Task: estimate the HSE06+D3(BJ) result for As₄S₃O [P1] (remark: doubtful: it includes the strain energy of another functional's geometry).
Answer: energy of mixing ΔE_mix (reference states: AsS and AsO, both in space group C2/m) 14.60 meV/atom